Calculated properties

- BiWSe2 (P-6m2): r2SCAN+rVV10 plasma frequency along a 6.79 eV, plasma frequency along b 6.79 eV, plasma frequency along c 1.15 eV, highest plasma frequency of any direction 6.79 eV
- TiNbV3Mo (R3m), spin-orbit: if heavy: anisotropic Eliashberg theory in r2SCAN superconducting temperature by anisotropic Eliashberg theory in r2SCAN, with any correction for spin-orbit coupling 7.0 K
- ZnGa2SnN4 (I-4): DFT-r2SCAN density 6.37 g/cm³, energy above competing phases 14 meV/atom, cohesive energy 4.05 eV/atom
- Bi7Te (P-3m1): r2SCAN+rVV10 width of the hyperbolic range of photon energy 0.00 eV, chroma C* 3, lightness L* 90, redness a* -1, yellowness b* -2, least plasma energy over polarisations 1.20 eV